Simulation summary

Formula	Theory	Result
rhombohedral TlBiTe2(10-14)/SiC(110) (F-43m) junction	r²SCAN+rVV10 with HSE06 band edges	valence band offset Ev(TlBiTe2) − Ev(SiC) 1.04 eV; conduction band offset Ec(TlBiTe2) − Ec(SiC) -0.992 eV
Pm-3m KZnF3(100) on F-43m CdS(100), fit 2	r²SCAN+rVV10 with HSE06 band edges	valence band offset Ev(KZnF3) − Ev(CdS) -2.53 eV; conduction band offset Ec(KZnF3) − Ec(CdS) 1.74 eV
P63mc AlN(11-20) on P42/mbc SeO2(100)	r²SCAN+rVV10 with HSE06 band edges	valence band offset Ev(AlN) − Ev(SeO2) 1.59 eV; conduction band offset Ec(AlN) − Ec(SeO2) 2.21 eV
trigonal SiO2(10-10)/tetragonal CaGeN2(100) junction	r²SCAN+rVV10 with HSE06 band edges	valence band offset Ev(SiO2) − Ev(CaGeN2) -2.47 eV; conduction band offset Ec(SiO2) − Ec(CaGeN2) 1.38 eV